Within HSE06 + transition-state theory with r2SCAN prefactors, fluorine incorporated in place of oxygen in an amorphous InGaZnO₄ network quenched at 270 kelvin per picosecond (mean across sites) (remark: a learned potential made the glass; not checked against measurements; a lower hop is often missed; one hop doesn't show how mobile it is; leaves out hops that are too fast for the theory, which lowers the mean) is found to have a log10 of the lowest-barrier hop's rate per second (charge +1, F moves to another place, at 100 °C) of -5.5, a log10 of the lowest-barrier hop's rate per second (charge +1, F moves to another place, at 250 °C) of -0.1 and a log10 of the lowest-barrier hop's rate per second (charge +1, F moves to another place, at 400 °C) of 2.8.